Calculated properties

| formula | symmetry | case | method | remark | result | experimental value |
|---|---|---|---|---|---|---|
| rhombohedral boron nitride | - | 2D sheet, 1 monolayer | r2SCAN+rVV10 | - | cleaving energy 0.36 J/m2 | - |
| wurtzite gallium(III) phosphide (11-20) | - | t_film = 5.8 Å | DFT (PBEsol) | doubtful: it includes the strain energy of another functional's geometry | surface energy γ 0.82 J/m2 | GaP (zinc-blende, F-43m): surface energy = 1.9 J/m² ((110) face) |
| B20 cobalt monogermanide | - | neutral Vac_{Co}, supercell size: 32 atoms, chemical potential limit: Co-rich | DFT-LDA | doubtful: it includes the strain energy of another functional's geometry | formation energy 0.85 eV | - |
| MgCuAl2 intermetallic | - | (001)-cut slab, thickness of about 11 Å, with substitution of the outermost Al by Ga | r2SCAN+D4 | - | WF 4.57 eV | - |
| Ir$_{3}$RuO$_{8}$ | Cmmm | bismuth dopant on an iridium site (site 2 of 2), substituted fraction x = 1/6 | MACE-MPA-0 (machine-learned potential) | - | energy of substitution -0.02 eV | - |
| PtGa intermetallic | - | (001)-cut slab, thickness of about 8 Å, with substitution of the outermost Pt by Co | DFT (PBE) | - | density of electronic states g(E) within roughly 0.2 eV on either side of the Fermi level 0.710 states/eV per atom; spin polarization P close to the Fermi level -40.33 %; largest on-site spin moment 1.053 Bohr magnetons | - |
| trigonal Ti3Ta3Ru4Cu2 intermetallic | P-3m1 | - | DFT (PBE) | - | lowest Γ-point phonon frequency excluding acoustic modes (imaginary reported as negative) 49.61 cm^-1 | - |
| Na2HCl | - | (11-20) film, about 7 Å thick ({110} on the underlying cubic axes) | SCAN | - | EA 1.14 eV | - |
| Cd2Br3Cl | - | 2D sheet | PBE0@PBE | - | ionization potential 8.50 eV | - |
| Sb2OS2 | - | sheet | PBEsol+D3(BJ) | - | EA 3.49 eV | - |
| tetragonal GeSiO4 (100) | P-421m | t_film = 4.3 Å | DFT (PBEsol) | - | surface energy γ 1.13 J/m2 | - |
| rhombohedral Zr2CN | R-3m | - | r2SCAN meta-GGA | - | lattice parameter a 3.287 Å; lattice parameter c 16.15 Å | - |
| α-GeSe | Pnma | - | rev-vdW-DF2 | - | calculated E_g 0.66 eV | band gap = 1.16 eV (orthorhombic) |
| trigonal WMoSe2Te2 | P3m1 | neutral Te_{W}, 24-atom cell, chemical potentials of the pure elements | rev-vdW-DF2 | - | formation energy 3.52 eV | - |
| rhombohedral strontium lead telluride (SrPbTe2) | R-3m | (11-20) facet, t_film = 4.7 Å | DFT (PBE) | - | EA 2.69 eV | - |
| hexagonal strontium digallide (SrGa2) | P6/mmm | Ca_{Sr}, 1 out of 8 | vdW-DF2 | doubtful: it includes the strain energy of another functional's geometry | energy of substitution 0.27 eV | - |
| SnGe3S5Se3 | - | 2D sheet | revPBE | doubtful: it includes the strain energy of another functional's geometry | mixing energy relative to isostructural Sn4S5Se3 and Ge4S5Se3 sheets 14.90 meV per atom | - |
| trigonal aluminum gallium phosphide (Al5GaP6) | P31m | - | DFT (PBE) | - | cell volume per atom 20.9 Å^3/atom | - |
| wurtzite InAs | P63mc | (10-10) surface, 11.2 Å film | DFT (PBE) | - | EA 4.19 eV | InAs (zincblende, F-43m): electron affinity = 4.9 eV (298 K) |
| L12 Pd3Au | - | - | rev-vdW-DF2 | doubtful | density of electronic states g(E) within roughly 0.4 eV on either side of the Fermi level 1.151 states/eV per atom | - |
| trigonal Nb2CN (11-20) | P3m1 | t_film = 8.1 Å | DFT (PBEsol) | - | nearest-neighbor distance averaged over all atoms 2.004 Å; slab thickness d between the centres of the outermost atoms 6.717 Å; shortest nearest-neighbor distance 1.962 Å | - |
| monoclinic Bi4SSe5 | Pm | 2D sheet, 2-layer-thick film | PET-OMat-S+D3(BJ) (machine-learned potential) | - | cleaving energy 0.36 J/m2 | - |
| trigonal Cd4SeTe3 | P3m1 | - | DFT (PBE) | - | calculated largest spacing between adjacent energy levels near the Fermi level 0.293 eV; calculated highest occupied to lowest unoccupied eigenvalue gap 0.293 eV | - |
| AgBiSCl2 | Cmcm | (100) surface, 6.0 Å film | PBE0@PBE | - | ionization potential 7.34 eV | - |
| wurtzite BP | P63mc | (11-20) surface, 4.7 Å film | HSEsol | - | EA 5.36 eV | - |
| TiSnS2Se2 | P2/m | sheet, 1 layer | PBE+D3(BJ) | - | density of electronic states g(E) within roughly 0.2 eV on either side of the Fermi level 0.207 states/eV per atom | - |
| trigonal TiSSe | P3m1 | 2D sheet, 1 monolayer | DFT-LDA | - | cleaving energy 0.31 J/m2 | - |
| orthorhombic PbSiGe6 | Amm2 | - | SevenNet-0 (machine-learned potential) | - | cell volume per atom 25.8 Å^3/atom | - |
| cubic aluminum nitride (AlN) | F-43m | (110) facet, t_film = 18.6 Å | r2SCAN meta-GGA | - | surface energy γ 2.52 J/m2 | - |
| C49 titanium disilicide (001) | - | t_film = 5.4 Å | BLYP | doubtful: it includes the strain energy of another functional's geometry | surface energy γ 1.14 J/m2 | - |
| rhombohedral CdBe4S3Se2 (11-20) | R3m | t_film = 3.6 Å | DFT (PBEsol) | - | calculated E_g 3.23 eV | - |
| Ruddlesden-Popper Ba2PbO4 | I4/mmm | (001) surface, 13.4 Å film | MACE-MPA-0 (machine-learned potential) | - | surface energy γ 0.57 J/m2 | - |